DFT results

H-capped (001) face of germanium with 2×1 periodicity, band of the bend of GeH bonded to two Ge (the higher in wavenumber of 2 such; one mode per cell) at the reacting site after the step H* + H* → H2(g) (with both atoms from the first of two neighbouring top atoms that aren't dimerised (GeH-H and GeH-H); each site atom also has an outer H), 2.6 nm² cell by GGA-PBEsol (remark: the product may have lower forms) -> harmonic frequency 542 cm-1
monoclinic HfO2 [P21/c], Al on Hf's site next to N on O's site, charge +2, at a 3-fold site of O, C1 symmetry, local vibrational mode: the only one by r²SCAN (remark: its lab check passed, but had no case like this) -> harmonic vibrational frequency 987 cm-1, harmonic vibrational frequency with the defect's ¹⁴N replaced by ¹⁵N 968 cm-1, harmonic wavenumber after ¹⁶O → ¹⁸O isotopic substitution of one oxygen atom 1.43 Å from the defect's nitrogen 971 cm-1
c-Si, C(Si)–Pt(Si) complex, charge 0, C3v symmetry, local vibrational mode: the highest of 2, 2-fold degenerate by RPBE at r2SCAN's lattice -> harmonic wavenumber for a supercell of 64 lattice sites with single-k-point sampling 673 cm-1
β-Si3N4(0001) surface terminated with 6.0 NH2 and 6.0 NH per nm², band of the bend of NH bonded to two Si (the 2nd highest in wavenumber of 3 such; one mode per cell) at the reacting site after the step N-H* + SiMe2(NMe2)2 → N-SiMe2(NMe2)* + HNMe2, 1.5 nm² cell by GGA-PBEsol (remark: such values missed their lab check in r2SCAN+rVV10; the product may have lower forms) -> harmonic frequency 1184 cm-1
gaseous WOBr, name: bromooxotungsten by ωB97X-D3(BJ) -> harmonic wavenumber of normal mode 1 of 3 in order of increasing frequency 113 cm-1, harmonic wavenumber of normal mode 2 of 3 in order of increasing frequency 269 cm-1, harmonic wavenumber of normal mode 3 of 3 in order of increasing frequency 1055 cm-1
wurtzite AlN, Sc(Al)–H(i) complex, charge +1, Cs symmetry, local vibrational mode: the 3rd highest of 3, a bend or wag of H across its bond to N by PBEsol at r2SCAN's lattice -> harmonic vibrational frequency 949 cm-1
gaseous S(OH)⁺, triplet, cation of: hydroxosulfur by ωB97X-D3(BJ) -> harmonic wavenumber of normal mode 1 of 3 in order of increasing frequency 861 cm-1, harmonic wavenumber of normal mode 2 of 3 in order of increasing frequency 1109 cm-1, harmonic wavenumber of normal mode 3 of 3 in order of increasing frequency 3596 cm-1
4H-SiC, C(i)–H(i) complex, 4H polytype, charge +1, Cs symmetry, local vibrational mode: the highest of 6, mainly a stretch of C-H by RPBE at r2SCAN's lattice -> harmonic vibrational frequency 2853 cm-1
amorphous SiO2 with 4.1 OH/nm², band of the antisymmetric Si-O stretch of O bonded to two Si (one mode per cell) at the reacting site after the step O-H* + SiCl4 → O-SiCl3* + HCl, 1.5 nm² cell by GGA-PBEsol (remark: such values missed their lab check in r2SCAN+rVV10; one small patch, and a learned potential made the glass; the product may have lower forms) -> harmonic frequency 1126 cm-1
gaseous HCNH, name: iminomethyl radical by ωB97X-D3(BJ) -> harmonic wavenumber of normal mode 1 of 6 in order of increasing frequency 903 cm-1, harmonic wavenumber of normal mode 2 of 6 in order of increasing frequency 975 cm-1, harmonic wavenumber of normal mode 3 of 6 in order of increasing frequency 1189 cm-1, harmonic wavenumber of normal mode 4 of 6 in order of increasing frequency 1837 cm-1, harmonic wavenumber of normal mode 5 of 6 in order of increasing frequency 3052 cm-1, harmonic wavenumber of normal mode 6 of 6 in order of increasing frequency 3479 cm-1
gaseous HfHF⁻, doublet, anion of: fluorohydridohafnium by ωB97X-D3(BJ) -> harmonic wavenumber of normal mode 1 of 3 in order of increasing frequency 215 cm-1, harmonic wavenumber of normal mode 2 of 3 in order of increasing frequency 556 cm-1, harmonic wavenumber of normal mode 3 of 3 in order of increasing frequency 1384 cm-1
clean Si0.25Ge0.75(001)-2×1, gain peak (mostly the Si-H stretch of SiH bonded to two Ge and Si) in the infrared difference spectrum (after less before, reacting groups only, field normal to the surface, 20 cm-1 line width) of the step SiH4(g) → SiH3* + H* (at the two atoms of one dimer (bare Si and bare Si)), 2.5 nm² cell by r2SCAN+rVV10 (remark: the product may have lower forms) -> harmonic frequency 2152 cm-1
gaseous MoH2F⁻, quintet, anion of: fluorodihydridomolybdenum by ωB97X-D3(BJ) -> harmonic wavenumber of normal mode 1 of 6 in order of increasing frequency 220 cm-1, harmonic wavenumber of normal mode 2 of 6 in order of increasing frequency 326 cm-1, harmonic wavenumber of normal mode 3 of 6 in order of increasing frequency 457 cm-1, harmonic wavenumber of normal mode 4 of 6 in order of increasing frequency 585 cm-1, harmonic wavenumber of normal mode 5 of 6 in order of increasing frequency 1568 cm-1, harmonic wavenumber of normal mode 6 of 6 in order of increasing frequency 1647 cm-1
(110) face of zinc-blende ZnS covered with one H2S per outermost zinc atom, with one in three molecules dissociated into SH and H, band of the torsion of SH2 bonded to Zn (2 modes per cell), 1.2 nm² cell by GGA-PBEsol -> intensity-weighted harmonic frequency ΣI_iω_i/ΣI_i 373 cm-1
2H-MoS2 [P63/mmc], interstitial H, 2H polytype, at the measured lattice, charge +1, C3v symmetry, local vibrational mode: the 2nd highest of 2, a bend or wag of H across its bond to S, 2-fold degenerate by RPBE -> harmonic vibrational frequency 500 cm-1
2H-WSe2 [P63/mmc], N(Se)–H(i) complex, 2H polytype, at the measured lattice, charge 0, C3v symmetry, local vibrational mode: the 3rd highest of 5 by r²SCAN -> harmonic vibrational frequency 592 cm-1, harmonic LVM frequency ω after D-for-H substitution at the defect 574 cm-1, harmonic vibrational frequency with the defect's ¹⁴N replaced by ¹⁵N 575 cm-1